At the r2SCAN+rVV10 level, tetragonal CaIn₂Bi₅ intermetallic (space group I4/mmm) shows a 400–700 nm absorption cross section per volume of a sphere in water in the small-particle limit of 11 μm²/μm³ and a 700–1350 nm absorption cross section per volume of a sphere in water in the small-particle limit of 2.2 μm²/μm³. At the r2SCAN+rVV10 shifted to the HSE06 gap level, C15H10BrClO3S (space group P-1) shows an absorption threshold for vertical transitions at α = 1 μm⁻¹ of 4.05 eV, a theoretical optical absorption onset relative to Eg of 0.05 eV, an absorption threshold for vertical transitions at α = 10 μm⁻¹ of 4.32 eV, an α_dir(589 nm) of 0.00 per μm and a photovoltaic efficiency limit of a 0.5 μm film from direct optical transitions of 0.0 %. According to r2SCAN, Rb6SnF12 (space group R-3) has a magnetization of 0.056 T and a spin polarization at the Fermi level of -100 %. At the r2SCAN level, monoclinic GdRuO₄ (gadolinium ruthenium oxide) (space group C2/c) shows a mean net atomic charge of Gd from Bader analysis of 2.22 e, a mean net atomic charge of Ru from Bader analysis of 2.09 e and a mean net atomic charge of O from Bader analysis of -1.08 e. At the r2SCAN+rVV10 shifted to the HSE06 gap level, triclinic GaPTeS₃ (space group P1) shows a zero-frequency electronic refractive index of 2.54, a high-frequency dielectric constant of 6.48, an index of refraction n for 589 nm light of 2.74, a long-wavelength refractive-index anisotropy of 0.174, a birefringence Δn at 589 nm of 0.225 and an absorption threshold for vertical transitions at α = 1 μm⁻¹ of 2.84 eV. According to r2SCAN, tetragonal FeNi₂AuN (iron nickel gold nitride) (space group P4/mmm) has an avg. Bader vol. (Fe) of 9.3 Å^3, an avg. Bader vol. (Ni) of 9.9 Å^3, an avg. Bader vol. (Au) of 19.2 Å^3 and an avg. Bader vol. (N) of 8.3 Å^3. At the r2SCAN level, monoclinic Ra₂CaUO₆ (radium calcium uranium oxide) (space group C2/m) shows a theoretical min. direct gap (incl. SOC) of 2.14 eV. At the r2SCAN level, monoclinic La₂Ir₂In intermetallic (space group C2/c) shows an average interband ε₂ between 800 and 2500 nm of 33. At the HSE06 level, monoclinic HgSb₂Se₂Cl₂ (space group C2/m) shows a theoretical Eg^dir of 1.13 eV, a theoretical band gap including spin-orbit coupling of 0.98 eV and a theoretical min. direct gap (incl. SOC) of 1.07 eV. At the r2SCAN level, orthorhombic RhSbSe₃ (space group Pnma) shows an effective hole mass parallel to a of 0.46 m₀, a b-axis hole effective mass of 0.56 m₀ and a c-axis hole effective mass of 1.4 m₀. According to r2SCAN, monoclinic palladium pyrophosphate (space group C2/m) has an electron effective mass m* of 1.10 m₀. According to r2SCAN, tetragonal TiZnGa₂ intermetallic (space group P4/mmm) has a V/N of 15 Å³/atom.